Relaxed structures from a DFT study of the reaction SiH2I2* → SiHI2* + H* on Ni-terminated δ-Ni2Si(100) (axes b < a < c) precovered with 2.9 CH2CHCH2 per nm²

They can include metastable forms and reference structures, such as a clean host or a free molecule. Learned potentials proposed many of the starting structures, and made any amorphous part.

A slab (C9H15Ni48Si24), relaxed in rev-vdW-DF2 with the first 32 atoms held:
96
Lattice="10.2355 0 0 -0.551 10.2207 0 0 0 25" pbc="T T F"
Ni 0.311 1.679 6
Ni 7.85 4.234 6
Ni 5.154 6.789 6
Ni 2.457 9.344 6
Ni 4.737 0.949 6.646
Ni 2.041 3.504 6.646
Ni 9.58 6.059 6.646
Ni 6.883 8.614 6.646
Si 9.008 0.055 6.872
Si 6.311 2.61 6.872
Si 3.615 5.165 6.872
Si 0.918 7.72 6.872
Si 2.542 1.332 7.232
Si -0.155 3.887 7.232
Si 7.384 6.443 7.232
Si 4.687 8.998 7.232
Ni 8.507 2.226 7.459
Ni 5.81 4.782 7.459
Ni 3.114 7.337 7.459
Ni 0.417 9.892 7.459
Ni 6.777 0.401 8.104
Ni 4.081 2.956 8.104
Ni 1.384 5.511 8.104
Ni 8.923 8.067 8.104
Ni 0.762 2.154 8.508
Ni 8.3 4.709 8.508
Ni 5.604 7.264 8.508
Ni 2.907 9.819 8.508
Ni 9.268 0.329 9.154
Ni 6.571 2.884 9.154
Ni 3.874 5.439 9.154
Ni 1.178 7.994 9.154
Si 4.99 1.213 9.32
Si 2.289 3.77 9.323
Si 9.843 6.315 9.34
Si 7.125 8.892 9.335
Si 0.655 10.144 9.739
Si 8.741 2.473 9.765
Si 6.061 5.037 9.776
Si 3.349 7.587 9.756
Ni 2.782 1.587 9.911
Ni 7.646 6.719 9.9
Ni 0.071 4.12 9.977
Ni 4.903 9.242 9.967
Ni 7.148 0.843 10.55
Ni 4.514 3.4 10.517
Ni 1.793 5.904 10.543
Ni 9.374 8.537 10.619
Ni 7.932 4.348 11.045
Ni 5.263 6.852 11.037
Ni 0.398 1.644 11.075
Ni 2.431 9.427 11.054
Ni 4.737 0.924 11.562
Ni 1.993 3.494 11.559
Ni 9.619 6.067 11.6
Ni 6.851 8.639 11.577
Si 8.984 0.036 12.02
Ni 8.497 2.244 12.088
Si 3.619 5.1 12.094
Ni 3.135 7.319 12.06
Si 0.913 7.697 12.057
Si 2.545 1.322 12.24
Si 6.257 2.574 12.193
Ni 5.837 4.78 12.235
Si 7.413 6.474 12.228
Si -0.175 3.899 12.396
Si 4.651 9.012 12.372
Ni 0.402 9.854 12.57
Ni 4.06 2.945 12.84
Ni 6.862 0.47 12.958
Ni 1.548 5.569 12.964
Ni 8.892 8.071 13.011
C 4.477 9.021 14.335
C -0.144 3.908 14.38
C 0.341 9.481 14.586
H 3.565 9.589 14.57
H 2.003 3.582 14.66
C 1.244 4.372 14.665
H 9.306 4.605 14.707
H 4.411 8 14.738
C 5.734 9.723 14.724
H 9.887 2.898 14.769
H 1.15 8.778 14.82
C 9.227 9.026 14.848
H 1.102 0.285 14.922
C 6.411 0.872 14.944
H 5.524 1.509 14.999
C 1.658 5.656 15.013
C 8.781 7.697 14.996
H 6.577 9.074 14.961
H 8.49 9.825 14.98
H 9.481 6.888 15.198
H 2.695 5.809 15.324
H 0.954 6.418 15.345
H 7.313 1.273 15.413
H 7.768 7.516 15.365
